Calculations on the etch step (*Si)3SiH + Br(g) → (*Si)3Si• + HBr(g) (Br• taking H) on Si(111) with a monolayer of H (one on each outermost Si atom) (computational cell spanning 1.15 nm² in the surface plane) with HSE06-D3(BJ)//r2SCAN+rVV10 with a ωB97M-V cluster correction (remark: not checked against measurements; the product is barely a minimum; without the halogen atom's spin-orbit coupling) yield a reaction energy (from the separated reactants to the adsorbed products, before desorption) of -0.46 eV.

Calculations on CH3OH(a) → CH3O(a) + H(a) on Ru(0001) precovered with 1.3 2,3-dimethylbutadiene/nm² (1.59 nm² cell, dmbd: 2,3-dimethylbutadiene) with harmonic transition-state theory on RPBE//rev-vdW-DF2 (remark: any barrier to entering the layer is left out) yield a log10 of the reaction probability per collision from the gas (300 °C, if the layer doesn't block it) of -8.9.

Calculations on a C atom (in CO; bonded to O, and to 3 W of the surface) of the adsorbed product of the step Ni(CO)4 → Ni(CO)3* + CO* on pristine W(110) (surface concentration Γ = 0.88 nm⁻²) with PBEsol ΔSCF on r2SCAN+rVV10 geometries (remark: its lab check passed, but had no case like this; the product may have lower forms) yield a core-level C 1s binding energy (from the Fermi level, calibrated to one measured line) of 285.02 eV.

Calculations on the reaction Zr(N2H4)2* + 4 F* → Zr vacancy + ZrF4(N2H4)2(g) at a top Zr atom (originally bonded to 6 F; already out on the surface, 6.4 Å from its lattice site) on fluorinated (-111) facet of m-ZrO2 carrying 18.0 F per square nanometre (rebuilt surface, 1.33 nm² simulation cell) with ωB97M-V//r2SCAN+rVV10 (remark: not checked against measurements; includes a rearrangement of the surface; the surface has many rebuilt forms, and lower ones may exist; the surface is metastable, as it has a lower form) yield a desorption energy of the etch product of 3.80 eV.

With r²SCAN, we obtain for ZrO2 (polar orthorhombic, No. 29) doped with Zn and W on 3.12% and 3.12% of the cation sites respectively (zero external stress, single Zr30ZnWO64 SQS cell, lowest-lying free (unconstrained) switching path found, 32-f.u. cell) (remark: not checked against measurements) a switching barrier of 15.6 meV per formula unit.

With r2SCAN+rVV10//rev-vdW-DF2, we obtain for the reaction W((CH3)3CN)2(N(CH3)2)2* → W(CH3C(CH2)(CH3)N)((CH3)3CN)(N(CH3)2)2* + H* on Si-terminated tetragonal WSi2(112) (remark: the same calculation in rev-vdW-DF2 missed its lab check) an energy of the transition state relative to the gas-phase reactant of -1.88 eV.

With r2SCAN molecular dynamics, we obtain for the recoil ejection of F from the surface of clean Mo(110) + 4.8 F/nm² (5.613 eV F recoil perpendicular to and away from the surface, outermost site, 3 F–Mo surface bonds, cell area 0.84 nm², 0 K, one run) (remark: the fragment may still share charge with the slab where its flight was stopped) a kinetic energy of the F along the normal (at 7.32 fs) of 4.77 eV, a kinetic energy of the F along the normal (at 15.6 fs) of 3.43 eV, a kinetic energy of the F along the normal (at 23.72 fs) of 2.49 eV, a kinetic energy of the F along the normal (at 35.4 fs) of 1.68 eV, a kinetic energy of the F along the normal (at 49.33 fs) of 1.28 eV and a kinetic energy of the F along the normal (at 62.14 fs) of 1.14 eV.

With r²SCAN, we obtain for Cr at the coincidence interface of Mo(110) with Ta-terminated WC-type TaN(0001) (one solute atom per 1.05 nm², matched at 15:14 surface cells, rotated by 0.4°, TaN strained by 1.4% and -0.7%) (remark: this method missed its lab check; an idealized interface, with no sites tried inside the TaN; the host has moments that may be an artifact) a Rice-Wang change in the work of separation per solute atom (negative if embrittling) (solute on the TaN fracture surface) of -0.33 eV and a change in the work of separation per area (solute on the TaN fracture surface) of -0.05 J/m².

Calculations on the (0001) surface of layered hexagonal (P63/mmc) ZnO (adsorbate-free, lowest-γ termination found) with r2SCAN+rVV10 (remark: not checked against measurements) yield a surface energy of 0.73 J/m².

With harmonic transition-state theory on RPBE//rev-vdW-DF2, we obtain for the reaction Ir(EtCp)(chd)* → Ir(chd)* + (EtCp)* on Ir(111) precovered with 5.0 O per nm² (1.61 nm² cell, chd: 1,3-cyclohexadiene) (remark: an adsorbed state may be short-lived; DFT didn't follow the whole path; may be too fast, as any rise to the separated fragments isn't counted; the reactant is unbound in this method, so this means little) a log10 of the forward rate constant in s⁻¹ (200 °C) of -6.9, a log10 of the forward rate constant in s⁻¹ (300 °C) of -3.7 and a log10 of the forward rate constant in s⁻¹ (400 °C) of -1.4.

Calculations on Sn on Nb's site at the 1/2⟨111⟩ edge dislocation in niobium (space group Im-3m, No. 229) (b = 1/2⟨111⟩, line direction ⟨112⟩, slip plane (110), defect spacing of 8.0 Å along the line) with RPBE on PBEsol geometries (remark: the same calculation in r2SCAN missed its lab check in other metals) yield a binding energy to the dislocation (positive if they attract) of 0.09 eV.

Calculations on a PtSe2-supported SnSSe layer (S-Sn-Se upward) in AbC CaB registry (stacking written from the bottom layer up, anion sites capitalized, lattice mismatch fully accommodated by strain) with r2SCAN+rVV10 (remark: not checked against measurements) yield an energy relative to AbC AbC stacking of 90.90 meV per unit cell, an interlayer spacing between the facing atomic planes of 3.806 Å and an electrostatic potential step (vacuum above minus below) of 354.7 mV.

With r²SCAN, we obtain for the P21/c monoclinic phase of HfO2 with Ca dopants on 6.25% of cation sites and Nb co-dopants on 12.5% (stress-free, Hf26Nb4Ca2O64 SQS supercell, one configuration) a mean static permittivity (at fixed strain) of 19.2, a lowest principal static permittivity (at fixed strain) of 15.5, a middle principal static permittivity (at fixed strain) of 20.1 and a highest principal static permittivity (at fixed strain) of 21.9.

With PBEsol, we obtain for W diffusion along the coincidence interface between Rh (111) and the Al-terminated (0001) face of α-Al2O3 (3:1 heterointerface supercell, azimuthal angle 30°, misfit strain of -2.2% and -2.2% accommodated in Al2O3) (remark: the same calculation in r2SCAN missed its lab check; an idealized interface; the cell's two interfaces act on each other across the thin layer) a migration barrier of the pair of substitutional W and a vacancy on Rh sites (along [-101]) of 2.37 eV and a migration barrier of the pair of substitutional W and a vacancy on Rh sites (along [1-21]) of 2.37 eV.

Calculations on the F_i defect in α-quartz silica (spin magnetic moments of 0 and 1 μB in charge states +1 and 0, respectively, metastable in charge state +1) with HISS (remark: the same atoms are lower as another defect; one vibration describes it poorly; such barriers missed their lab check, and real ones can be far lower) yield a classical capture barrier from the configuration-coordinate curves (hole capture at charge 0) of 0.78 eV.

With BEEF-vdW on rev-vdW-DF2 geometries, we obtain for an ordered monolayer of the carboxylic acid C19H38O2 (R-COOH → RCOO* + ½ H2, R = octadecyl) on bare (100)-oriented ZrN surface (molecules packed at 4.77 per nm², 1 to a cell) (remark: this kind of calculation missed its lab check; such changes were mostly too negative) a change in work function on coating of 0.27 eV.